SSb in P-3m1 / rev-vdW-DF2 / density: 5.00 g/cm³ / energy above competing phases: 51 meV/atom / states at Fermi level: 0.07 per eV per atom
La3SCl3 in I4132 / r²SCAN+rVV10 / density: 4.81 g/cm³ / energy above competing phases: -6 meV/atom / cohesive energy: 5.16 eV/atom / states at Fermi level: 0.42 per eV per atom
Ag<sub>4</sub>MgSc<sub>3</sub> in P4/mmm / DFT-PBEsol / density: 6.46 g/cm³ / energy above competing phases: 13 meV/atom / states at Fermi level: 0.73 per eV per atom
BiInO<sub>4</sub> in P2<sub>1</sub>/c / DFT-r2SCAN / density: 8.01 g/cm³ / energy above competing phases: 23 meV/atom / cohesive energy: 3.98 eV/atom
GdFe2Ge2 in I4/mmm / DFT-r2SCAN / density: 8.14 g/cm³ / energy above competing phases: -22 meV/atom / cohesive energy: 4.67 eV/atom / states at Fermi level: 0.34 per eV per atom
chalcopyrite CuAlS2 in I-42d / r²SCAN+rVV10 / density: 3.54 g/cm³ / energy above competing phases: -54 meV/atom / cohesive energy: 4.47 eV/atom; vs experimental value: density = 3.45 g/cm³
InTi<sub>6</sub>Zn<sub>5</sub> in Immm / DFT-r2SCAN / density: 6.29 g/cm³ / energy above competing phases: 9 meV/atom / cohesive energy: 3.42 eV/atom / states at Fermi level: 0.45 per eV per atom
GeInSe in R-3m / r²SCAN+rVV10 / density: 5.40 g/cm³ / energy above competing phases: 6 meV/atom / cohesive energy: 3.56 eV/atom
Bi<sub>2</sub>O<sub>5</sub>S in P1 / DFT-r2SCAN / density: 7.58 g/cm³ / energy above competing phases: 102 meV/atom / cohesive energy: 4.02 eV/atom
BeCu<sub>2</sub>SiTe<sub>4</sub> in I-4 / r²SCAN+rVV10 / density: 5.66 g/cm³ / energy above competing phases: 7 meV/atom / cohesive energy: 3.55 eV/atom
Cu<sub>2</sub>Pd<sub>5</sub>Pt<sub>5</sub> in C2/m / DFT-r2SCAN / density: 15.55 g/cm³ / energy above competing phases: 16 meV/atom / cohesive energy: 4.80 eV/atom / states at Fermi level: 1.21 per eV per atom
Be<sub>2</sub>GaTi<sub>2</sub> in Cmmm / DFT-r2SCAN / density: 4.74 g/cm³ / energy above competing phases: 7 meV/atom / cohesive energy: 4.33 eV/atom / states at Fermi level: 0.39 per eV per atom
Ge<sub>2</sub>MgNiO<sub>6</sub> in C2/c / DFT-r2SCAN / density: 4.99 g/cm³ / energy above competing phases: 21 meV/atom / cohesive energy: 5.05 eV/atom
AlFe<sub>3</sub>Si<sub>2</sub> in P4/mmm / DFT-r2SCAN / density: 6.58 g/cm³ / energy above competing phases: 18 meV/atom / cohesive energy: 4.76 eV/atom / states at Fermi level: 0.51 per eV per atom
BiNaO<sub>6</sub>Pb<sub>2</sub> in R3 / DFT-r2SCAN / density: 8.51 g/cm³ / energy above competing phases: 30 meV/atom / cohesive energy: 3.79 eV/atom
tetragonal SeTl / r²SCAN+rVV10 / density: 8.32 g/cm³ / energy above competing phases: -26 meV/atom / cohesive energy: 2.90 eV/atom; vs experimental value: density = 8.2 g/cm³ (tetragonal)
monoclinic FeO<sub>4</sub>P in P2<sub>1</sub>/c / r²SCAN+U / density: 3.01 g/cm³ / energy above competing phases: 11 meV/atom; vs experimental value: density = 3.049 g/cm³ (γ, crystal structure)
Ga<sub>3</sub>Zr<sub>5</sub> in P6<sub>3</sub>/mcm / DFT-r2SCAN / density: 6.75 g/cm³ / energy above competing phases: 4 meV/atom / cohesive energy: 5.20 eV/atom / states at Fermi level: 0.63 per eV per atom
ordered Cd<sub>0.75</sub>Zn<sub>0.25</sub>Se in P-43m / r²SCAN+rVV10 / density: 5.57 g/cm³ / energy above competing phases: 9 meV/atom / cohesive energy: 2.80 eV/atom
Cs<sub>2</sub>F<sub>6</sub>Pa in Cmcm / r²SCAN+rVV10 / density: 5.79 g/cm³ / energy above competing phases: -19 meV/atom / cohesive energy: 5.27 eV/atom
B<sub>2</sub>MoNb in Amm2 / DFT-r2SCAN / density: 8.07 g/cm³ / energy above competing phases: -6 meV/atom / cohesive energy: 6.80 eV/atom / states at Fermi level: 0.39 per eV per atom
As<sub>4</sub>Ga<sub>2</sub>Sr<sub>3</sub> in C2/c / DFT-r2SCAN / density: 4.78 g/cm³ / energy above competing phases: -6 meV/atom / cohesive energy: 3.56 eV/atom; vs experimental value: density = 4.847 g/cm³ (single crystal, 200 K, calculated from X-ray cell)
MgSnZr<sub>6</sub> in P-6m2 / DFT-r2SCAN / density: 6.39 g/cm³ / energy above competing phases: 23 meV/atom / cohesive energy: 5.08 eV/atom / states at Fermi level: 0.44 per eV per atom
NaLiCrO4 in Cmcm / r²SCAN+U / density: 2.80 g/cm³ / energy above competing phases: 11 meV/atom